Calculated properties

Calculations on a (100)-oriented SrMg₂AuGa surface [I4mm] (4.4 Å film) with r2SCAN yield a DOS within ~0.2 eV of E_F of 0.631 states/eV per atom.